Calculated properties

- NaNbO2 [P63/mmc]: r²SCAN, of the electrons alone, at long wavelengths refractive index n 2.789, birefringence Δn 1.346
- LiBO2 [Pca21, #29]: r²SCAN, of the electrons alone, at long wavelengths refractive index n 1.611, birefringence Δn 0.085